Simulation summary

| Crystal | Space group | Theory | Volume [Å³ per atom] |
|---|---|---|---|
| Hf3As2 | Pnma, orthorhombic | r²SCAN | 19.4 |
| GaNi9Ca2 | Cmmm, orthorhombic | r²SCAN | 13.6 |
| Ag2RbBr4 | P42/mmc, tetragonal | r2SCAN+rVV10 | 35.3 |
| Mg4CuGa | C2/c | r²SCAN | 19.3 |
| AuYRaSe3 | Cmcm, orthorhombic | r2SCAN+rVV10 | 27.3 |
| BiAu3Mg2 | P4/mmm, tetragonal | r²SCAN | 19.8 |
| SrB2Se6 | Cmce, orthorhombic | r2SCAN+rVV10 | 24.4 |
| ZnTaTi2C | P4/mmm, tetragonal | r²SCAN | 14.6 |
| InPd14Sc | P4/mmm, tetragonal | r²SCAN | 15.4 |
| ZnRuBaP | P4/nmm, tetragonal | r²SCAN | 23.9 |
| Sc5Y | Cm, monoclinic | r²SCAN | 26.4 |
| AuSb2P | Cm, monoclinic | r²SCAN | 23.1 |
| K2Sm2PaSe6 | C2/m | r2SCAN+rVV10 | 32.1 |
| Ta8NbW2 | C2/m | r²SCAN | 17.6 |
| RbMnAuS2 | Cmme | r2SCAN+rVV10 | 23.9 |
| Nb3TeBr3Cl4 | P3m1 | r2SCAN+rVV10 | 25.8 |
| InCrCo2 Heusler alloy | - | r²SCAN | 13.7 |
| ordered YMg0.5Zn0.5 | P4/mmm, tetragonal | r²SCAN | 24.9 |
| LaMgNi2 | P63/mmc | r²SCAN | 19.5 |
| C10H24Mn2O14 | P-1, triclinic | r2SCAN+rVV10 | 8.6 |
| U2CeNa3N6 | C2/m, monoclinic | r²SCAN | 15.1 |
| Th2CeCa3P6 | C2/m, monoclinic | r2SCAN+rVV10 | 25.1 |
| Hf3ZrCu2 | P4mm | r²SCAN | 18.7 |
| Ag2CuZnCl6 | P1 | r²SCAN | 23.6 |